When PdNi$_{4}$ (C2/m, no. 12) is calculated with DFT (r2SCAN), the lattice constant a is 8.375 Å, the lattice constant b is 2.576 Å, the lattice constant c is 6.203 Å, the density is 9.811 g/cm³, the mean distance to the nearest neighbour is 2.453 Å and the β of the conventional cell is 120.3 °.
When V$_{2}$SiGe (Fm$\bar{3}$m, no. 225) (at a pressure of 12 GPa) is calculated with DFT (r2SCAN), the lattice constant a is 5.872 Å, the density is 6.646 g/cm³, the mean distance to the nearest neighbour is 2.543 Å and the mean distance from the V site to its 8 nearest neighbours is 2.543 Å.